DFT results

Crystal & Space group & Case & Functional & Unpaired electron count at charge +3 & Unpaired electron count at charge 0 & Unpaired electron count at charge -1 \\
\hline
InGaN2 & I-42d & C on N's site & r²SCAN with HSE06 band edges & 2 & 1 & 0.00 \\